Computed values

[PBE+D3(BJ)] MgSnN2 (R3m), C(N) defect (next to 3 Mg and 1 Sn), 1 in every 14 substituted: theoretical HOMO-LUMO energy gap ΔEHL = 0.000 eV